Computed values

| formula | case | theory | remark | ground-state intrinsic atomic orbital (IAO) charge on the carbon atom [e] |
|---|---|---|---|---|
| SiO2 on the {0001} faces of 4H-SiC | added C atom (bonded to 1 C at 1.31 Å and 2 Si at 1.79 to 1.92 Å; 4.3 Å into the 4H-SiC from the interface at the Si face (0001) of 4H-SiC) at interstitial C (charge +1; spin moment 1 μB; 4.3 Å into the 4H-SiC from the interface at the Si face (0001) of 4H-SiC) in a stack | hybrid DFT (HSE06) | one small model of the interface | -0.53 |
| amorphous InGaZnO4 with an amorphous Al2O3 overlayer | added C atom (bonded to 1 H at 1.09 Å and 3 O at 1.39 to 1.42 Å; 0.6 Å into the amorphous InGaZnO4 from the interface) at C on O's site with added H (charge +4; spin moment 1 μB; 0.4 Å into the amorphous InGaZnO4 from the interface) in a stack | hybrid DFT (HSE06) | one small model of the interface; includes a wider rearrangement of the stack; atoms move off their sites; a lower structure may be missing | 0.48 |
| amorphous Al2O3 on amorphous InGaZn4O7 | added C atom (bonded to 5 Zn at 1.98 to 2.13 Å; 1.9 Å into the amorphous InGaZn4O7 from the interface) at C on O's site with added H (charge 0; spin moment 1 μB; 1.4 Å into the amorphous InGaZn4O7 from the interface) in a stack | hybrid DFT (HSE06) | one small model of the interface; includes a wider rearrangement of the stack; a lower structure may be missing | -1.82 |
| SiO2 on diamond(111) | C atom (bonded to 1 O at 1.42 Å and 3 C at 1.54 to 1.55 Å; 0.7 Å into the diamond from the interface) in a stack | hybrid DFT (HSE06) | one small model of the interface | 0.21 |